[r2SCAN] low quartz (SiO2), F_{i}–H_{i} pair, charge 0, C1 symmetry, local vibrational mode: the 3rd highest of 3, mostly of atoms other than the defect's H and F, in a phonon gap (remark: its lab check passed, but had no case like this): vibrational frequency in the harmonic approximation = 914 1/cm, harmonic frequency calculated in the 72-atom host supercell with one k-point = 893 1/cm
[PBEsol] Mo (Im-3m, No. 229), step along [1-10] on the (110) surface, one atomic layer in height, derived from (5 5 -2) without reconstruction, steps separated by terraces of width 7.8 Å (remark: such dipoles came out smaller than the few measured ones): step dipole moment per repeat unit (positive when it reduces the work function) = 0.416 D